Computed values

PBE0@PBE predicts that GeSi3 (Imm2) (+1.5% biaxial strain in the (010) plane) has a calculated smallest direct gap of 1.629 eV.